Computed values

At the PET-OMat-S (machine-learned potential) level, Ni4Ru2PtIrSi4 in #107 (remark: doubtful: the cell and its end members may not have kept one structure) shows an energy of mixing from PtRuNi2Si2 and IrRuNi2Si2 in the P4mm structure of -0.788 meV/atom.